Relaxed structures from a DFT study of Cu on Si's site in SiC (F-43m); 3C polytype

They can include metastable forms, forms that only their symmetry keeps from distorting, and reference structures, such as a clean host or a free molecule. Many lattices were held, and may come from another functional. Learned potentials proposed many of the starting structures, and made any amorphous part.

A supercell with the defect (108 C, 1 Cu and 107 Si atoms, charge +1, net moment 2 μB), relaxed in HSE06:
216
Lattice="0 13.0701 0 -13.0701 0 0 0 0 13.0701" pbc="T T T"
Si -8.712 -0.001 0.002
Si -4.369 0.015 0.011
Si -10.887 2.18 0.001
Si -6.54 2.181 0.003
Si -2.194 2.182 0.006
Si -8.713 4.358 0.001
Si -4.359 4.36 0.002
Si -10.889 6.534 0.002
Si -6.535 6.534 0.001
Si -2.178 6.534 0.001
Si -13.065 8.706 0.008
Si -8.712 8.711 0.003
Si -4.358 8.71 0.002
Si -10.881 10.886 0.009
Si -6.539 10.888 0
Si -2.165 10.875 0.02
Si -13.049 13.053 0.021
C -11.968 1.091 1.101
C -7.624 1.089 1.09
C -3.268 1.088 1.091
C -9.801 3.269 1.09
C -5.445 3.266 1.088
C -1.083 3.268 1.09
C -11.98 5.446 1.09
C -7.623 5.446 1.089
C -3.267 5.445 1.089
C -9.802 7.624 1.091
C -5.447 7.622 1.09
C -1.089 7.621 1.091
C -11.979 9.801 1.092
C -7.625 9.801 1.091
C -3.27 9.791 1.101
C -9.798 11.98 1.093
C -5.452 11.974 1.095
C -1.084 11.977 1.095
Si -6.539 0.004 2.183
Si -13.066 2.177 2.182
Si -8.712 2.18 2.179
Si -4.36 2.181 2.183
Si -10.89 4.358 2.179
Si -6.536 4.358 2.179
Si -2.182 4.359 2.18
Si -13.068 6.534 2.179
Si -8.713 6.535 2.18
Si -4.358 6.534 2.179
Si -10.889 8.711 2.182
Si -6.535 8.712 2.179
Si -2.175 8.706 2.185
Si -13.065 10.887 2.186
Si -8.712 10.889 2.181
Si -4.356 10.888 2.183
Si -10.883 13.066 2.186
Si -2.177 13.068 2.182
C -9.799 1.091 3.27
C -5.446 1.089 3.268
C -1.089 1.089 3.267
C -11.98 3.269 3.268
C -7.623 3.268 3.267
C -3.268 3.268 3.267
C -9.802 5.447 3.268
C -5.446 5.446 3.267
C -1.087 5.446 3.267
C -11.981 7.625 3.269
C -7.625 7.624 3.268
C -3.269 7.621 3.269
C -9.803 9.802 3.27
C -5.447 9.801 3.268
C -1.088 9.801 3.27
C -11.979 11.98 3.27
C -7.625 11.979 3.269
C -3.267 11.981 3.267
Si -13.068 0.001 4.356
Si -8.713 0.002 4.356
Si -4.358 0 4.356
Si -10.889 2.181 4.355
Si -6.536 2.18 4.356
Si -2.177 2.18 4.356
Si -13.068 4.359 4.356
Si -8.713 4.359 4.356
Si -4.358 4.358 4.356
Si -10.892 6.536 4.357
Si -6.536 6.535 4.356
Si -2.18 6.535 4.356
Si -8.714 8.713 4.357
Si -4.36 8.711 4.355
Si 0.001 8.714 4.358
Si -10.891 10.891 4.358
Si -6.537 10.889 4.356
Si -2.179 10.89 4.356
C -11.979 1.091 5.443
C -7.626 1.09 5.442
C -3.268 1.09 5.445
C -9.802 3.269 5.445
C -5.446 3.269 5.444
C -1.088 3.271 5.442
C -11.981 5.448 5.446
C -7.624 5.447 5.446
C -3.269 5.448 5.443
C -9.804 7.626 5.447
C -5.447 7.624 5.445
C -1.088 7.626 5.448
C -11.982 9.804 5.449
C -7.626 9.802 5.446
C -3.27 9.802 5.444
C -9.803 11.98 5.447
C -5.449 11.98 5.442
C -1.09 11.982 5.446
Si -10.886 0.01 6.53
Si -2.179 0.002 6.529
Si -13.064 2.187 6.525
Si -8.712 2.181 6.532
Si -4.358 2.18 6.53
Si -10.89 4.36 6.533
Si -6.535 4.358 6.533
Si -2.175 4.364 6.527
Si -8.714 6.536 6.535
Si -4.359 6.534 6.533
Si 0 6.537 6.535
Si -10.893 8.715 6.536
Si -6.538 8.711 6.533
Si -2.188 8.711 6.532
Si -8.715 10.891 6.534
Si -4.365 10.887 6.526
Si -0.003 10.897 6.533
Si -6.543 13.067 6.526
C -9.799 1.092 7.622
C -5.458 1.091 7.611
C -1.086 1.096 7.614
C -11.979 3.27 7.622
C -7.625 3.27 7.622
C -3.269 3.278 7.612
C -9.803 5.448 7.624
C -5.447 5.447 7.623
C -1.088 5.449 7.623
C -11.983 7.628 7.626
C -7.626 7.625 7.624
C -3.27 7.623 7.624
C -9.805 9.804 7.625
C -5.448 9.801 7.622
C -1.087 9.806 7.626
C -11.978 11.98 7.622
C -7.627 11.98 7.622
C -3.275 11.981 7.615
Si -13.056 0.041 8.701
Si -8.712 0.001 8.712
Si -10.881 2.187 8.707
Si -6.539 2.178 8.71
Si -2.163 2.196 8.694
Si -13.066 4.363 8.709
Si -8.712 4.359 8.711
Si -4.355 4.36 8.71
Si -10.892 6.537 8.713
Si -6.536 6.535 8.711
Si -2.179 6.535 8.713
Si -8.715 8.713 8.713
Si -4.365 8.706 8.709
Si -0.004 8.713 8.718
Si -10.889 10.896 8.716
Si -6.542 10.887 8.709
Si -2.219 10.886 8.706
Si -4.379 13.055 8.693
C -3.333 1.152 9.707
C -1.022 11.923 9.738
C -11.969 1.097 9.8
C -7.624 1.089 9.802
C -9.799 3.271 9.801
C -5.448 3.27 9.796
C -1.085 3.271 9.799
C -11.98 5.448 9.802
C -7.624 5.447 9.801
C -3.267 5.445 9.802
C -9.804 7.626 9.802
C -5.448 7.622 9.802
C -1.091 7.625 9.804
C -11.981 9.804 9.801
C -7.627 9.801 9.802
C -3.275 9.797 9.803
C -9.802 11.982 9.803
C -5.453 11.977 9.799
Si -10.885 0.001 10.893
Cu -2.197 0.02 10.909
Si -13.05 2.196 10.876
Si -8.712 2.18 10.891
Si -4.366 2.184 10.907
Si -10.884 4.364 10.888
Si -6.537 4.359 10.895
Si -2.176 4.359 10.89
Si -8.713 6.535 10.894
Si -4.357 6.534 10.891
Si 0.001 6.535 10.892
Si -10.888 8.71 10.902
Si -6.542 8.706 10.889
Si -2.18 8.71 10.893
Si -13.059 10.884 10.932
Si -8.712 10.89 10.893
Si -4.378 10.875 10.879
Si -6.539 13.068 10.89
C -9.801 1.09 11.981
C -5.449 1.088 11.982
C -0.992 1.148 12.043
C -11.968 3.278 11.982
C -7.624 3.268 11.981
C -3.267 3.266 11.98
C -9.8 5.448 11.982
C -5.445 5.446 11.981
C -1.089 5.445 11.98
C -11.981 7.623 11.983
C -7.626 7.621 11.983
C -3.268 7.624 11.981
C -9.8 9.801 11.984
C -5.457 9.791 11.984
C -1.088 9.796 11.988
C -3.336 11.89 12.049
C -11.969 11.98 11.989
C -7.624 11.981 11.981
Si -13.066 4.36 13.068

A supercell with the defect (108 C, 1 Cu and 107 Si atoms, charge +1), relaxed in HSE06:
216
Lattice="0 13.0701 0 -13.0701 0 0 0 0 13.0701" pbc="T T T"
Si -8.713 0 0.003
Si -4.386 0.021 0.029
Si -10.886 2.178 0.002
Si -6.545 2.184 0.007
Si -2.199 2.175 0.014
Si -8.714 4.359 0.001
Si -4.359 4.357 0.003
Si -10.893 6.535 0.001
Si -6.534 6.534 0.001
Si -2.178 6.535 -0.001
Si -13.068 8.712 0.004
Si -8.712 8.71 0.002
Si -4.356 8.712 0
Si -10.881 10.885 0.008
Si -6.541 10.892 0.003
Si -2.159 10.89 0.018
Si -13.041 13.046 0.029
C -11.966 1.091 1.104
C -7.628 1.09 1.092
C -3.274 1.089 1.101
C -9.802 3.27 1.09
C -5.447 3.268 1.091
C -1.085 3.266 1.091
C -11.982 5.445 1.088
C -7.624 5.447 1.089
C -3.268 5.445 1.087
C -9.803 7.623 1.089
C -5.445 7.624 1.088
C -1.089 7.624 1.088
C -11.979 9.801 1.091
C -7.625 9.8 1.09
C -3.272 9.8 1.095
C -9.798 11.979 1.093
C -5.462 11.978 1.105
C -1.083 11.979 1.102
Si -6.545 0.004 2.189
Si -2.178 -0.001 2.187
Si -13.067 2.177 2.183
Si -8.714 2.181 2.181
Si -4.363 2.184 2.188
Si -10.892 4.358 2.178
Si -6.537 4.359 2.18
Si -2.183 4.359 2.18
Si -8.713 6.535 2.179
Si -4.358 6.534 2.177
Si 0.001 6.535 2.177
Si -10.89 8.71 2.18
Si -6.535 8.711 2.179
Si -2.174 8.709 2.182
Si -13.064 10.885 2.189
Si -8.712 10.888 2.181
Si -4.36 10.892 2.184
Si -10.881 13.065 2.188
C -9.799 1.091 3.271
C -5.449 1.09 3.271
C -1.089 1.089 3.269
C -11.98 3.27 3.267
C -7.624 3.27 3.268
C -3.269 3.27 3.269
C -9.803 5.447 3.267
C -5.446 5.447 3.267
C -1.088 5.447 3.266
C -11.981 7.623 3.267
C -7.624 7.623 3.268
C -3.269 7.622 3.267
C -9.802 9.8 3.268
C -5.447 9.8 3.268
C -1.089 9.8 3.27
C -11.978 11.979 3.271
C -7.628 11.978 3.271
C -3.268 11.98 3.269
Si -13.067 0 4.357
Si -8.713 0 4.357
Si -4.359 0 4.357
Si -10.889 2.182 4.355
Si -6.537 2.181 4.357
Si -2.178 2.181 4.356
Si -13.069 4.36 4.355
Si -8.713 4.359 4.357
Si -4.358 4.359 4.357
Si -10.892 6.535 4.357
Si -6.535 6.535 4.357
Si -2.179 6.535 4.356
Si -8.714 8.711 4.357
Si -4.359 8.71 4.356
Si 0.001 8.711 4.358
Si -10.889 10.889 4.358
Si -6.538 10.888 4.356
Si -2.179 10.889 4.357
C -11.978 1.091 5.442
C -7.627 1.091 5.443
C -3.268 1.09 5.444
C -9.802 3.27 5.445
C -5.447 3.27 5.445
C -1.088 3.271 5.443
C -11.982 5.448 5.446
C -7.624 5.447 5.446
C -3.269 5.447 5.446
C -9.803 7.624 5.446
C -5.446 7.623 5.446
C -1.089 7.624 5.447
C -11.981 9.801 5.446
C -7.625 9.8 5.446
C -3.269 9.8 5.443
C -9.8 11.979 5.443
C -5.45 11.979 5.442
C -1.089 11.981 5.444
Si -10.882 0.006 6.525
Si -2.178 0.001 6.526
Si -13.063 2.185 6.524
Si -8.712 2.181 6.532
Si -4.359 2.178 6.53
Si -10.89 4.36 6.533
Si -6.535 4.358 6.535
Si -2.173 4.361 6.531
Si -8.713 6.535 6.535
Si -4.358 6.535 6.536
Si 0 6.535 6.536
Si -10.892 8.712 6.535
Si -6.537 8.71 6.533
Si -2.184 8.711 6.533
Si -13.068 10.894 6.531
Si -8.715 10.889 6.533
Si -4.364 10.885 6.524
Si -6.545 13.065 6.525
C -9.799 1.091 7.621
C -5.461 1.091 7.609
C -1.082 1.092 7.61
C -11.979 3.269 7.622
C -7.624 3.27 7.623
C -3.271 3.269 7.618
C -9.803 5.447 7.625
C -5.445 5.445 7.625
C -1.089 5.446 7.626
C -11.983 7.626 7.626
C -7.624 7.623 7.625
C -3.268 7.625 7.626
C -9.803 9.801 7.624
C -5.448 9.801 7.623
C -1.087 9.805 7.622
C -11.967 11.981 7.61
C -7.628 11.979 7.621
C -3.275 11.98 7.611
Si -13.042 0.026 8.686
Si -8.713 0 8.711
Si -10.881 2.185 8.706
Si -6.54 2.177 8.71
Si -2.157 2.179 8.696
Si -13.067 4.358 8.711
Si -8.712 4.36 8.712
Si -4.355 4.357 8.714
Si -10.893 6.535 8.713
Si -6.534 6.535 8.713
Si -2.179 6.535 8.714
Si -8.715 8.711 8.712
Si -4.36 8.712 8.711
Si -0.002 8.714 8.715
Si -10.887 10.894 8.711
Si -6.545 10.885 8.707
Si -2.202 10.895 8.7
Si -4.386 13.046 8.685
C -3.351 1.134 9.714
C -1.007 11.942 9.721
C -11.967 1.092 9.796
C -7.626 1.09 9.802
C -9.799 3.271 9.802
C -5.448 3.266 9.798
C -1.088 3.26 9.801
C -11.983 5.446 9.803
C -7.623 5.447 9.802
C -3.266 5.442 9.804
C -9.804 7.624 9.802
C -5.444 7.624 9.803
C -1.091 7.628 9.804
C -11.979 9.805 9.8
C -7.627 9.8 9.802
C -3.27 9.81 9.803
C -9.801 11.981 9.802
C -5.459 11.979 9.796
Si -10.883 0.001 10.892
Si -6.544 -0.001 10.892
Cu -2.182 0.004 10.895
Si -13.052 2.179 10.871
Si -8.713 2.181 10.892
Si -4.371 2.175 10.913
Si -10.887 4.361 10.886
Si -6.537 4.359 10.896
Si -2.178 4.353 10.891
Si -8.713 6.535 10.892
Si -4.356 6.535 10.892
Si -0.001 6.535 10.892
Si -10.889 8.711 10.898
Si -6.539 8.709 10.887
Si -2.179 8.717 10.892
Si -13.056 10.895 10.915
Si -8.713 10.889 10.892
Si -4.375 10.89 10.872
C -9.801 1.09 11.982
C -5.458 1.089 11.988
C -11.975 3.269 11.984
C -7.626 3.27 11.982
C -3.268 3.259 11.981
C -9.803 5.447 11.982
C -5.444 5.445 11.981
C -1.09 5.443 11.979
C -11.983 7.624 11.982
C -7.623 7.622 11.983
C -3.266 7.627 11.98
C -9.8 9.8 11.982
C -5.452 9.8 11.986
C -1.089 9.81 11.983
C -11.967 11.98 11.989
C -7.626 11.98 11.982
C -1 1.134 12.064
C -3.357 11.93 12.07
Si 0 4.357 13.068
